Simulation summary

compound & symmetry & functional & result \\
\hline
hexagonal Al$_{2}$In$_{3}$Hf$_{3}$ & No. 189 & r²SCAN & mean atomic volume 20.5 Å3/atom \\
triclinic C$_{15}$H$_{22}$AlNO & No. 2 & r2SCAN+rVV10 & single-crystal elastic constant C44 4.5 GPa; single-crystal elastic constant C55 2.4 GPa; single-crystal elastic constant C66 4.0 GPa; single-crystal elastic constant C14 1.4 GPa; single-crystal elastic constant C15 0.4 GPa; single-crystal elastic constant C16 -1.0 GPa \\